Calculated properties

orthorhombic SrIr$_2$B$_2$ (space group Fddd) was studied in HSEsol, where its theoretical band gap equals 0.00 eV.
Within M11, Ga2SbAs (space group Ima2) (remark: doubtful: a label or description may not fit the structure that was computed) is found to have a theoretical band gap of 4.34 eV. In experiments on GaAs0.5Sb0.5 (alloy, F-43m), the band gap is 0.81 eV.
orthorhombic Cd$_3$HgSe$_2$Te$_2$ (space group Amm2) was studied in sX-LDA, where its theoretical band gap equals 0.60 eV.
MgCd3S2Se2 (space group R3m) (+3% biaxial strain in the (0001) plane) was studied in r2SCAN+D4, where its theoretical band gap equals 0.73 eV.
AuZn5Ga4 (space group R-3m) was studied in HSE12s, where its theoretical band gap equals 0.00 eV.
Within DFT (PBEsol), orthorhombic Cu$_2$HgSiSe$_2$Te$_2$ (space group Aem2) (remark: doubtful: the gap is so narrow that the bands may be crossed or inverted) is found to have a theoretical band gap of 0.12 eV.
tetragonal Nb$_2$Cu (space group I4/mcm) (lattice fixed to that of Nb$_2$Pt) was studied in DFT (LDA), where its theoretical band gap equals 0.00 eV.
Within evGW0@r2SCAN, rhombohedral BaLi$_4$Sb$_2$ (space group R$\bar{3}$m) is found to have a theoretical band gap of 1.26 eV.